At the GGA-PBEsol level, the ordered Hf<sub>0.5</sub>Ti<sub>0.5</sub>O<sub>2</sub>(100) surface (space group No. 119) (3.9 Å thick layer) shows a surface energy of 0.74 J/m².

According to PET-OMat-S (machine-learned potential), a (110)-oriented surface of MoRuSi (molybdenum ruthenium silicide) (space group No. 216) (6.1 Å thick layer) has a surface energy of 2.28 J/m².

At the PET-OMat-S+D3(BJ) (machine-learned potential) level, a (010)-oriented surface of Li<sub>2</sub>ScBiS<sub>4</sub> (lithium scandium bismuth sulfide) (space group No. 12) (7.6 Å thick layer) shows a surface energy of 0.81 J/m².

According to GGA-PBEsol, a (010)-oriented surface of In<sub>3</sub>Al<sub>2</sub>GaN<sub>6</sub> (indium aluminum gallium nitride) (space group No. 8) (10.0 Å thick layer) has a surface energy of 1.58 J/m².

According to PET-OMat-S (machine-learned potential), the ordered In<sub>0.6</sub>Ga<sub>0.4</sub>P<sub>0.4</sub>As<sub>0.6</sub>(11-20) surface (space group No. 160) (4.1 Å thick layer) has a surface energy of 0.39 J/m².

According to TPSS, the (11-20) surface of anti-CdCl2-type Cs2O (space group R-3m) (10.3 Å film) (remark: doubtful: it includes the strain energy of another functional's geometry) has a surface energy of 0.15 J/m².

According to GGA-PBE, the (110) surface of NaYAgIn (space group P4mm) (5.1 Å film) has a surface energy of 0.55 J/m².

At the GGA-PBE level, the (100) surface of Hf2CSi (space group Pmn21) (8.0 Å film) (remark: doubtful: it includes the strain energy of another functional's geometry) shows a surface energy of 2.03 J/m².

At the RPBE level, the scheelite-type hafnium silicate(001) surface (7.9 Å thick layer) (remark: doubtful: it includes the strain energy of another functional's geometry) shows a surface energy of 0.78 J/m².

At the PET-MAD-S 1.6 (machine-learned potential) level, the (0001) surface of ilmenite-type MgGeO3 (space group R-3) (4.6 Å film) shows a surface energy of 1.14 J/m².

At the MACE-MPA-0 (machine-learned potential) level, a (010)-oriented surface of TaNbO<sub>5</sub> (tantalum niobium oxide) (space group No. 11) (9.6 Å thick layer) shows a surface energy of 0.70 J/m².

At the SevenNet-l3i5 (machine-learned potential) level, the ordered Hf<sub>0.75</sub>Ti<sub>0.25</sub>C(11-20) surface (space group No. 166) (6.4 Å thick layer) shows a surface energy of 3.06 J/m².

At the EAM (force field) level, the intermetallic WPt<sub>3</sub>(100) surface (space group No. 139) (5.9 Å thick layer) shows a surface energy of 2.15 J/m².

According to GGA-PBE, the ordered In<sub>0.5</sub>Ga<sub>0.25</sub>Al<sub>0.25</sub>Sb(010) surface (space group No. 8) (11.4 Å thick layer) has a surface energy of 0.40 J/m².

According to r²SCAN, a (010)-oriented surface of příbramite (copper antimony diselenide) (8.1 Å thick layer) (remark: doubtful: it includes the strain energy of another functional's geometry) has a surface energy of 0.24 J/m².

According to r²SCAN, a (010)-oriented surface of PdNiGaAs (palladium nickel gallium arsenide) (space group No. 31) (5.6 Å thick layer) has a surface energy of 1.25 J/m².

At the PET-OMAD-S (machine-learned potential) level, the (110) surface of fluorite-type ScH2 (space group Fm-3m) (6.7 Å film) shows a surface energy of 1.33 J/m².

According to r2SCAN+rVV10, the MoSi2-type FeAl<sub>2</sub>(100) surface (space group No. 139) (4.5 Å thick layer) (remark: doubtful: it includes the strain energy of another functional's geometry) has a surface energy of 3.06 J/m².

At the GGA-PBEsol level, the (110) surface of CrB4 (space group Immm) (7.3 Å film) (remark: doubtful) shows a surface energy of 2.68 J/m².

At the GGA-PBEsol level, the (001) surface of fcc La (space group Fm-3m) (10.3 Å film) shows a surface energy of 0.86 J/m².

According to r²SCAN, the ordered Mg<sub>0.5</sub>Zn<sub>0.5</sub>O(11-20) surface (space group No. 156) (8.2 Å thick layer) (remark: doubtful: it includes the strain energy of another functional's geometry) has a surface energy of 1.35 J/m².

At the r²SCAN level, the intermetallic Nb<sub>5</sub>V<sub>2</sub>(100) surface (space group No. 12) (9.3 Å thick layer) (remark: doubtful: it includes the strain energy of another functional's geometry) shows a surface energy of 2.28 J/m².

At the r2SCAN+SOC level, the (10-10) surface of TaNbC2 (space group P-3m1) (10.8 Å film) (remark: doubtful: it includes the strain energy of another functional's geometry) shows a surface energy of 2.16 J/m².

According to PET-OMAD-S (machine-learned potential), the GeSi<sub>2</sub>N<sub>4</sub>(010) surface (space group No. 11) (4.4 Å thick layer) has a surface energy of 2.66 J/m².

At the LDA level, the ordered In<sub>0.5</sub>Al<sub>0.5</sub>Sb(11-20) surface (space group No. 160) (4.5 Å thick layer) (remark: doubtful: it includes the strain energy of another functional's geometry) shows a surface energy of 0.51 J/m².

At the MACE-MPA-0+D3(BJ) (machine-learned potential) level, the B4 zinc oxide(10-10) surface (8.5 Å thick layer) shows a surface energy of 1.19 J/m².

According to GGA-PBE, the ordered Hf<sub>0.5</sub>Zr<sub>0.5</sub>O<sub>2</sub>(010) surface (space group No. 11) (3.6 Å thick layer) (remark: doubtful: it includes the strain energy of another functional's geometry) has a surface energy of 0.86 J/m².

According to GGA-PBE, the C14 Laves phase ZrRe<sub>2</sub>(10-10) surface (9.2 Å thick layer) has a surface energy of 2.73 J/m².

According to PBEsol+D3, the Al<sub>2</sub>NP(100) surface (space group No. 115) (16.0 Å thick layer) (remark: doubtful: it includes the strain energy of another functional's geometry) has a surface energy of 1.24 J/m².

At the r²SCAN level, the (100) surface of Y2BiO2 (space group I4/mmm) (9.7 Å film) shows a surface energy of 1.05 J/m².

According to bond-order (force field), a (110)-oriented surface of ZnTe (zinc telluride) (space group No. 216) (8.7 Å thick layer) has a surface energy of 0.74 J/m². In experiments on the (110) surface of ZnTe (F-43m), the surface energy is 0.56 J/m² ((110) face, fracture energy, fracture experiments).

According to PET-MAD-S 1.6 (machine-learned potential), the (010) surface of InGa3AlAs5 (space group Imm2) (4.1 Å film) has a surface energy of 0.55 J/m².